InSc3B2N6 (C2, no. 5) by DFT (LDA) -> calculated energy gap 0.66 eV
Nb2TaC3 (R32, no. 155), +3% uniaxial strain along [0001] by DFT (PBE) -> density of states within about 0.2 eV of the Fermi energy 0.821 states/eV per atom